DFT results

## ZnAl (space group R-3m), (0001) surface
RPBE results
adsorption energy of atomic hydrogen at the GGA-RPBE level: 0.546 eV
CO adsorption energy (RPBE): 0.16 eV
DFT-RPBE adsorption energy of atomic hydrogen minus that of CO: 0.38 eV

## Ba2NiIr (space group Amm2), (001) surface, slab: large
RPBE results
remark: relaxed again to a c axis 14% longer than its try's
adsorption energy of atomic hydrogen at the GGA-RPBE level: -0.55 eV
adsorption energy of atomic sulfur at the GGA-RPBE level: -2.339 eV
RPBE adsorption energy difference E_ads(H) − E_ads(S): 1.79 eV